{"compound": "β-Ga₂O₃", "space_group": "C2/m", "system": "chlorine interstitial defect (Clᵢ)", "method": "r2SCAN", "nearest-neighbour Cl–O distance, charge state +3 [Å]": 1.53, "nearest-neighbour Cl–O distance, charge state +2 [Å]": 1.59}